DFT results

w-aluminum nitride, complex formed by silicon at the aluminum position and an aluminum monovacancy (Si_Al–V_Al), charge 0, spin 1, about C1 symmetry, nucleus: Al with 4 N at 1.87 to 1.89 Å, 3.79 Å from the atom with the most spin, mean of 2 alike; HSE06 (remark: the isotropic part lacks core polarization); aluminum-27 A-tensor principal value closest to zero -12.8 MHz; intermediate-magnitude principal component of A(²⁷Al) -14.4 MHz; largest-magnitude principal component of A(²⁷Al) -14.6 MHz